| Compound | Space group | Theory | Average vacancy-set energy [eV] |
|---|---|---|---|
| Sc2FeGe2 (scandium iron germanide) | No. 12 | r2SCAN | 1.66 |
| Ta3GaSi5 (tantalum gallium silicide) | No. 5 | r2SCAN | 2.59 |
| MnP-type PdSi | No. 62 | r2SCAN | 0.86 |
| Ho3Cu3AlSi2 | P-62m | r2SCAN | 1.72 |
| Ni25Si9 (nickel silicide) | No. 147 | r2SCAN | 0.62 |
| NiSi3 | R-3m | r2SCAN | 1.66 |
| L12 LuAl3 | - | r2SCAN | 1.33 |
| HfZrSi | P4/mbm | r2SCAN | 3.49 |
| Sc-Hf-Zr-Fe compound Sc4Hf3ZrFe16 | No. 160 | r2SCAN | 3.20 |
| Mo-Re-Al compound MoRe7Al4 | No. 99 | r2SCAN | 1.36 |
| Ba2GeSi | Amm2 | r2SCAN+rVV10 | 1.35 |
| Pt7AuSb16 (platinum gold antimonide) | No. 2 | r2SCAN+rVV10 | 1.72 |
| Ta-Co-Al compound TaCoAl | No. 74 | r2SCAN | 2.81 |
| HfTa2C3 (hafnium tantalum carbide) | No. 71 | PBEsol | 2.30 |
| GaGe2Bi | No. 122 | r2SCAN+rVV10 | 1.06 |
| Ca2NiSi3 | P6/mmm | r2SCAN | 2.06 |
| Zr6CoAl2 | P-62m | r2SCAN | 2.23 |
| V-Tc compound V2Tc | No. 65 | r2SCAN | 3.27 |
| Sc2CoRhGe2 | P21/m | r2SCAN | 2.00 |
| Au3In2 | P-3m1 | r2SCAN | 0.25 |
| Y5Sb4 (yttrium antimonide) | No. 64 | r2SCAN | 1.19 |
| Li-Rh-Zn compound LiRhZn2 | No. 225 | r2SCAN | 1.16 |
| Zr-Fe-Al compound Zr2Fe3Al | No. 194 | r2SCAN | 2.82 |
| Hf-Pd compound HfPd3 | No. 194 | r2SCAN | 1.84 |
| NbGe2 (niobium germanide) | No. 66 | r2SCAN | 1.58 |
| Hf2TiGe2 (hafnium titanium germanide) | No. 127 | r2SCAN | 2.53 |
| LaRuOsSi2 | I-4m2 | PBEsol | 3.03 |
| Ba-Mg-Sn compound BaMgSn | No. 129 | r2SCAN | 1.64 |
| LaNiSi2 (lanthanum nickel silicide) | No. 63 | r2SCAN | 1.77 |
| CaSb | P63/mmc | r2SCAN | 1.37 |
| LaThGe2 | Cmcm | r2SCAN | 2.22 |
| BaLaAuZnSi2 | No. 156 | r2SCAN | 1.64 |